We ran rev-vdW-DF2 on the bond scission of adsorbed COOH that gives COH* and O* on cobalt (0001) and found that its breaking O-C bond distance at the TS is 1.75 Å, its TS imaginary mode frequency with a frozen slab (absolute value) is 508 cm-1, its q_ads(TS), net Bader charge is -0.93 e and its zero-point vibrational energy correction to the forward reaction barrier is -0.08 eV. When the reaction OCHNCHO* → CHNCHO* + O* on Cu(111) is calculated with rev-vdW-DF2, the breaking O-C bond distance at the TS is 2.03 Å, the TS imaginary mode frequency with a frozen slab (absolute value) is 238 cm-1, the q_ads(TS), net Bader charge is -1.27 e and the zero-point vibrational energy correction to the forward reaction barrier is -0.11 eV. We ran rev-vdW-DF2 on the loss of one O atom from adsorbed CO2 to the Al/Co-terminated CoAl(110) surface, leaving CO* and O* and found that its breaking O-C bond distance at the TS is 1.64 Å, its TS imaginary mode frequency with a frozen slab (absolute value) is 312 cm-1, its q_ads(TS), net Bader charge is -1.25 e and its zero-point vibrational energy correction to the forward reaction barrier is -0.03 eV. When the decomposition of surface-bound HCOOH to surface-bound CHOH and O on Mo(110) with 5.3 coadsorbed Cl atoms per nm² (lateral cell area: 1.12 nm²) is calculated with rev-vdW-DF2 (remark: the barrier may be too high, as the path starts above the reactants' lowest state; the layer rearranges into a higher form than its reference, and a lower one may exist), the breaking O-C bond distance at the TS is 1.69 Å, the TS imaginary mode frequency with a frozen slab (absolute value) is 164 cm-1, the q_ads(TS), net Bader charge is -0.93 e and the zero-point vibrational energy correction to the forward reaction barrier is -0.03 eV. We ran rev-vdW-DF2 on the reaction cyclo[CH(O)CHCHCHCHCH]* → C6H6* + O* on Ir(211) and found that its breaking O-C bond distance at the TS is 1.91 Å, its TS imaginary mode frequency with a frozen slab (absolute value) is 420 cm-1, its q_ads(TS), net Bader charge is -0.71 e and its zero-point vibrational energy correction to the forward reaction barrier is -0.08 eV.